Computed values

- trigonal In6PAs5 (P3m1, no. 156), (0001) biaxial strain, ε = -1.2%: HSE06 calculated direct band gap 0.549 eV
- monoclinic Cd3S2Se (C2, no. 5), same cell size and shape as Hg3S2Se: HSE06@PBE calculated direct band gap 1.171 eV
- rhombohedral GeScInS4 (R3m, no. 160): r2SCAN calculated direct band gap 1.213 eV
- cubic GeTe (Fm-3m): HSE06@PBE calculated direct band gap 0.351 eV
- BTiN2Cl (I-4m2), on the lattice of BZrN2Cl: r2SCAN calculated direct band gap 1.296 eV
- wurtzite zinc monoxide (P63mc, no. 186), +3% axial strain in the [0001] direction: PBEsol0 calculated direct band gap 3.018 eV [measured: unstrained ZnO (wurtzite, P63mc): band gap = 3.2 eV]
- tetragonal In2AlPAs2 (I-4m2, no. 119): PBE calculated direct band gap 0.445 eV
- Al2AsSb (F-43m), -1.5% biaxial strain in the (001) plane, other dimensions held: HSE06@PBE calculated direct band gap 1.222 eV